- trigonal AlO6TaTi (space group #150): Slack's formula on r2SCAN's elastic constants lattice thermal conductivity estimated with the Slack equation at 300 K 11.1 W/(m K)
- orthorhombic Al2MnO5 (space group #63): Slack's formula on r2SCAN's elastic constants lattice thermal conductivity estimated with the Slack equation at 300 K 21.5 W/(m K)
- tetragonal Cs3F9Mn2Na2 (space group #139): Slack's formula on r2SCAN+U's elastic constants lattice thermal conductivity estimated with the Slack equation at 300 K 1.3 W/(m K)
- orthorhombic B3Li2NO4 (space group #36): Slack's formula on r2SCAN's elastic constants lattice thermal conductivity estimated with the Slack equation at 300 K 20.3 W/(m K)
- Cu2GaAlS4 (space group I-42m): Slack's formula on r2SCAN's elastic constants lattice thermal conductivity estimated with the Slack equation at 300 K 5.2 W/(m K)